Task: estimate the r2SCAN+rVV10 with HSE06 band edges result for HfSe2 on PdSe2.
Answer: electron barrier from the lower sheet into the upper -1.01 eV

Task: estimate the r2SCAN+rVV10 with HSE06 band edges result for the Sb$_2$Te$_3$/HfSSe vdW heterojunction.
Answer: electron barrier from the lower sheet into the upper 0.218 eV

Task: estimate the r2SCAN+rVV10 with HSE06 band edges result for the In2Se3-tet/Sb$_2$Te$_3$ vdW heterojunction.
Answer: electron barrier from the lower sheet into the upper 0.603 eV

Q: What does r2SCAN+rVV10 with HSE06 band edges give for the PbO/MgAl$_2$Se$_4$ vdW heterojunction?
A: The electron barrier from the lower sheet into the upper is 1.49 eV.

Task: estimate the r2SCAN+rVV10 with HSE06 band edges result for the LaOCl/SnS vdW heterojunction.
Answer: electron barrier from the lower sheet into the upper 0.751 eV

Task: estimate the r2SCAN+rVV10 with HSE06 band edges result for CaFI on HfNI.
Answer: electron barrier from the lower sheet into the upper 2.07 eV

Q: What does r2SCAN+rVV10 with HSE06 band edges give for the WTe$_2$/WSi$_2$N$_4$ vdW heterojunction?
A: The electron barrier from the lower sheet into the upper is -0.567 eV.

Task: estimate the r2SCAN+rVV10 with HSE06 band edges result for the ZrS$_3$/MgAl$_2$S$_4$ vdW heterojunction.
Answer: electron barrier from the lower sheet into the upper -1.70 eV

Q: What does r2SCAN+rVV10 with HSE06 band edges give for the InOCl/Mo$_{0.5}$W$_{0.5}$Te$_2$ vdW heterojunction?
A: The electron barrier from the lower sheet into the upper is -0.809 eV.

Task: estimate the r2SCAN+rVV10 with HSE06 band edges result for the GeSe/SnS vdW heterojunction.
Answer: electron barrier from the lower sheet into the upper -0.198 eV

Q: What does r2SCAN+rVV10 with HSE06 band edges give for the ZrS$_2$/HfNI vdW heterojunction?
A: The electron barrier from the lower sheet into the upper is -1.13 eV.

Q: What does r2SCAN+rVV10 with HSE06 band edges give for the HfNBr/PtSe$_2$ vdW heterojunction?
A: The electron barrier from the lower sheet into the upper is 0.0681 eV.

Task: estimate the r2SCAN+rVV10 with HSE06 band edges result for SrFI on ZrNBr.
Answer: electron barrier from the lower sheet into the upper 2.65 eV

Task: estimate the r2SCAN+rVV10 with HSE06 band edges result for SnSe2 on WTe2 (remark: unreliable, as it has next to no gap).
Answer: electron barrier from the lower sheet into the upper -1.15 eV

Q: What does r2SCAN+rVV10 with HSE06 band edges give for PbO on WSi2N4?
A: The electron barrier from the lower sheet into the upper is 1.25 eV.

Task: estimate the r2SCAN+rVV10 with HSE06 band edges result for the ZrSe$_2$/PtSSe vdW heterojunction.
Answer: electron barrier from the lower sheet into the upper -0.963 eV

Task: estimate the r2SCAN+rVV10 with HSE06 band edges result for the PtS$_2$/In2Se3-tet vdW heterojunction.
Answer: electron barrier from the lower sheet into the upper -0.251 eV

Task: estimate the r2SCAN+rVV10 with HSE06 band edges result for the WTe$_2$/MoSTe vdW heterojunction.
Answer: electron barrier from the lower sheet into the upper -0.304 eV

Task: estimate the r2SCAN+rVV10 with HSE06 band edges result for the PtSeS/Mo$_{0.25}$W$_{0.75}$S$_2$ vdW heterojunction.
Answer: electron barrier from the lower sheet into the upper -0.683 eV

Q: What does r2SCAN+rVV10 with HSE06 band edges give for the SnSb$_2$Te$_4$/MoSi$_2$N$_4$ vdW heterojunction?
A: The electron barrier from the lower sheet into the upper is -0.769 eV.

Task: estimate the r2SCAN+rVV10 with HSE06 band edges result for the GaGeTe/HfS$_2$ vdW heterojunction.
Answer: electron barrier from the lower sheet into the upper 1.03 eV

Task: estimate the r2SCAN+rVV10 with HSE06 band edges result for phosphorene on InSe.
Answer: electron barrier from the lower sheet into the upper 0.242 eV

Task: estimate the r2SCAN+rVV10 with HSE06 band edges result for the CaI$_2$/GeSe vdW heterojunction.
Answer: electron barrier from the lower sheet into the upper 0.702 eV

Task: estimate the r2SCAN+rVV10 with HSE06 band edges result for the ZrSe$_3$/MoS$_2$ vdW heterojunction.
Answer: electron barrier from the lower sheet into the upper -0.461 eV